DFT results

H-covered Si(001)-2×1, with its top layer of Ge, reaction H* + H* → H2(g) (recombinative desorption; both atoms leave one Ge atom) with both atoms from the first of two neighbouring top atoms that aren't dimerised (GeH-H and GeH-H), slab model with a 2.36 nm² lateral cell by r2SCAN+rVV10 => zero-point correction to the activation barrier -0.11 eV, ΔE<sub>ZPE</sub> of the reaction, with the products at infinite separation -0.14 eV
(0001) surface of β-Si<sub>3</sub>N<sub>4</sub> terminated by NH<sub>2</sub> (6.0 nm⁻²) and NH (6.0 nm⁻²), etch step (*N)2(*NH)Si(OH) + HF(g) → (*N)2(*NH)SiF + H2O(g) (HF replacing OH), simulation box with 1.50 nm² in-plane area by r2SCAN+rVV10 => zero-point energy term ΔZPE in the reaction barrier from the adsorbed state 0.02 eV, change in zero-point energy from the separated reactants to the transition state 0.10 eV, ZPE correction to the reactant adsorption energy 0.07 eV, zero-point energy correction to the reaction energy from separated reactants to separated products 0.00 eV
clean (0001) surface of the α polymorph of Al<sub>2</sub>O<sub>3</sub>, reaction Hf(NEtMe)4 → Hf(NEtMe)3* + NEtMe* (dissociative adsorption), slab model with a 1.37 nm² lateral cell by r2SCAN+rVV10 (remark: the saddle may be that of another motion) => ZPE shift of the forward reaction barrier, from the adsorbed state -0.03 eV, ZPE correction to the apparent activation barrier, measured from the separated reactants 0.01 eV
α-cristobalite SiO<sub>2</sub>(101) with 4.9 single Si-OH groups per nm², reaction O-InMe2* + H2O → O-InMe(OH)* + CH4 (co-reactant's ligand exchange; following O-H* + InMe3 → O-InMe2* + CH4; the grafted In is bonded to one O and one OH of the surface), slab model with a 1.63 nm² lateral cell by r2SCAN+rVV10 => ZPE shift of the forward reaction barrier, from the adsorbed state -0.14 eV, ZPE correction to the apparent activation barrier, measured from the separated reactants -0.02 eV, zero-point energy correction to the adsorption energy before reaction 0.12 eV, zero-point energy correction to the reaction energy from the separated reactants to the separated products 0.01 eV
(110) surface of germanium with every outermost atom terminated by a single hydrogen atom, etch step (*Ge)(*GeH)2GeF + HF(g) → (*Ge)(*GeH)GeF2 + *GeH2 (HF breaking the Ge-Ge chain bond), simulation box with 1.36 nm² in-plane area by r2SCAN+rVV10 => zero-point energy term ΔZPE in the reaction barrier from the adsorbed state -0.15 eV, change in zero-point energy from the separated reactants to the transition state -0.08 eV, ZPE correction to the reactant adsorption energy 0.07 eV, zero-point term in the energy of reaction, referenced to the separated reactants 0.01 eV
otherwise hydrogen-covered silicon (001)-(2×1) surface, reaction SiH2Cl* + H* → SiH2* + HCl(g) (elimination from an adsorbed fragment; the group's Cl leaves with the other site's H, and its Si atom bonds to that site) at neighbouring atoms of two dimers in one row (Si-SiH2Cl and Si-H), slab model with a 2.36 nm² lateral cell by r2SCAN+rVV10 => zero-point-energy correction to the energy barrier from the initial state of the path -0.11 eV, ΔE<sub>ZPE</sub> of the reaction, with the products at infinite separation -0.08 eV
amorphous HfO2 with 6.7 F per nm², ligand transfer F* + Si(CH3)4 → CH3* + SiF(CH3)3, which hands CH3 to a top Hf atom (originally bonded to 5 F and 1 O), 1.19 nm² cell by r2SCAN+rVV10 (remark: one patch of a glass that a learned potential made; the surface is metastable, as it has a lower form) => difference in zero-point energy between the transition state and the adsorbed state (TS minus adsorbed) -0.03 eV, zero-point vibrational energy correction to the TS energy, with separated reactants as the zero of energy -0.03 eV, zero-point correction to the adsorption energy before reaction 0 eV, zero-point energy correction to the reaction energy, from separated reactants to separated products -0.03 eV
clean GaN(0001)-2×2 with Ga adatoms, reaction H2O(g) → OH* + H* (dissociative adsorption; OH goes to the Ga rest atom and H to the Ga adatom) at an adatom and the nearest rest atom (bare Ga and bare Ga), 1.05 nm² cell by r2SCAN+rVV10 => ZPE shift of the forward reaction barrier, from the adsorbed state -0.17 eV, ZPE correction to the apparent activation barrier, measured from the separated reactants -0.07 eV, zero-point energy correction to the adsorption energy before reaction 0.10 eV, change in the product's energy relative to the separated reactants on including ZPE -0.02 eV
W(110) with its terrace covered by 0.9 Cl per nm², etch step *WCl + *Cl → WCl2(g) (the W is an adatom, and takes Cl from the terrace), periodic surface cell, 1.13 nm² in area by r2SCAN+rVV10 => zero-point correction to the activation barrier -0.01 eV
hydroxyl-covered β-Ga<sub>2</sub>O<sub>3</sub>(010) surface bearing 5.8 terminal and 5.8 bridging OH groups nm⁻², reaction O-H* + ZnMe2 → O-ZnMe* + CH4 (first ligand exchange), slab model with a 1.37 nm² lateral cell by r2SCAN+rVV10 => ZPE shift of the forward reaction barrier, from the adsorbed state -0.13 eV, ZPE correction to the apparent activation barrier, measured from the separated reactants -0.09 eV, zero-point energy correction to the adsorption energy before reaction 0.03 eV, zero-point energy correction to the reaction energy from the separated reactants to the separated products -0.01 eV
clean InN(11-20), reaction Zn (adatom) + In (top layer) → Zn (top layer) + In (adatom) (an adatom's exchange into the top layer), 1.40 nm² cell by r2SCAN+rVV10 => zero-point correction to the activation barrier -0.02 eV, zero-point energy correction to the reaction energy 0.00 eV
β-ZrF4(100), ligand transfer F* + Si(CH3)3(NMe2) → NMe2* + SiF(CH3)3, which hands NMe2 to a top Zr atom (originally bonded to 6 F), 1.54 nm² cell by r2SCAN+rVV10 => difference in zero-point energy between the transition state and the adsorbed state (TS minus adsorbed) -0.03 eV, zero-point vibrational energy correction to the TS energy, with separated reactants as the zero of energy -0.02 eV, zero-point correction to the adsorption energy before reaction 0.01 eV, zero-point energy correction to the reaction energy, from separated reactants to separated products 0.01 eV